Simulation summary

1. TaNbMnB4(010) surface in Imm2, #44, film thickness 4.8 Å: DFT (PBEsol) ⟨dNN⟩ 1.977 Å, z_max − z_min of the slab's atomic positions 3.218 Å, minimum distance between any two atoms 1.745 Å
2. HfZrCN in P3m1, O substituting for N (site 1 of 3), 1 in 9: MACE-MPA-0 (machine-learned potential) substitutional energy -1.58 eV